At the DFT-HSE06 level, RbNaSO3 [P-3m1] shows a theoretical bandgap of 6.19 eV.

At the G0W0 with spin-orbit coupling level, barium nitride hydride [P6_3/mmc] shows a theoretical bandgap of 2.62 eV.

At the DFT-r2SCAN level, BiF3 [P63/mmc] shows a theoretical bandgap of 5.87 eV.

According to DFT-HSE06, BiCuSe2 [R-3m] has a theoretical bandgap of 0.59 eV.

At the DFT-PBE level, LaBeSi [P63/mmc] shows a theoretical bandgap of 0.00 eV.

At the DFT-HSE06 level, Na2AlBS4 [C2] shows a theoretical bandgap of 4.78 eV.

At the rev-vdW-DF2 level, BaPo2 [P4_2/mnm] shows a theoretical bandgap of 0.00 eV.

At the DFT-HSE06 level, KSrBiZrO6 [F-43m] shows a theoretical bandgap of 3.29 eV.

According to DFT-HSE06, Li2(NO2)(NO3) [C2] has a theoretical bandgap of 4.15 eV.

At the r2SCAN+rVV10 level, TlLaCd3Se5 [P3m1] shows a theoretical bandgap of 1.12 eV.

At the DFT-HSE06 level, Rb2PtTe2 [Immm] shows a theoretical bandgap of 1.69 eV.

At the DFT-HSE06 level, Y2SiO4Se [Pbcm] shows a theoretical bandgap of 3.59 eV.